{"formula": "tetragonal Sc2RuPt", "sg": "#123", "xc": "vdW-DF-cx", "density of states within about 0.2 eV of the Fermi energy [states/eV per atom]": 0.258}
{"formula": "hexagonal KGaSi", "sg": "#194", "xc": "PBEsol on HSE06 bands + spin-orbit coupling", "one-third of the trace of the electron mobility tensor at room temperature [cm2/V·s]": 246.1, "ab-plane electron mobility μe at room temperature [cm2/V·s]": 312.6, "electron mobility along the c axis at room temperature [cm2/V·s]": 113.2, "one-third of the trace of the hole mobility tensor at room temperature [cm2/V·s]": 155.0, "in-plane (ab) hole mobility at room temperature [cm2/V·s]": 228.0, "hole mobility parallel to c at room temperature [cm2/V·s]": 9.132}